{"compound": "NbRhCo₂", "space_group": "P4/mmm", "system": "neutral Rh vacancy, 32 atoms per supercell, pure elements as reference", "method": "r2SCAN+SOC", "formation energy [eV]": 2.86}
{"compound": "NbMoN", "space_group": "P4/nmm", "system": "neutral Mo vacancy, 24 atoms per supercell, pure elements as reference", "method": "PET-MAD-S 1.6 (machine-learned potential)", "formation energy [eV]": 3.16}
{"compound": "Mg₃RhAg", "space_group": "Cmcm", "system": "neutral Mg vacancy (next to 2 Ag, 9 Mg and 3 Rh), 30 atoms per supercell, pure elements as reference", "method": "PBEsol", "formation energy [eV]": 1.77}
{"compound": "ordered TaW₀.₇₅Mo₀.₂₅", "space_group": "Pmmm", "system": "neutral Ta vacancy (next to 8 W), 32 atoms per supercell, pure elements as reference", "method": "r²SCAN", "formation energy [eV]": 5.07}
{"compound": "MgLa2Ge2", "space_group": "P4/mbm", "system": "neutral Ge-on-Mg antisite, 30-atom cell, from the pure elements", "method": "r²SCAN", "formation energy [eV]": 0.46}
{"compound": "V₃AlC₂", "space_group": "P6₃/mmc", "system": "neutral H interstitial defect, 48 atoms per supercell, pure elements as reference", "method": "r²SCAN", "formation energy [eV]": 0.50}
{"compound": "In₅GaP₄Sb₂", "space_group": "C222", "system": "neutral Sb on the In site (site 1 of 3), 24 atoms per supercell, pure elements as reference", "method": "optB88-vdW", "remark": "doubtful: it includes the strain energy of another functional's geometry", "formation energy [eV]": 1.69}
{"compound": "Mg₅AgIn₄", "space_group": "P4/mmm", "system": "neutral In vacancy (site 2 of 2), 40 atoms per supercell, pure elements as reference", "method": "r²SCAN", "remark": "doubtful", "formation energy [eV]": 0.80}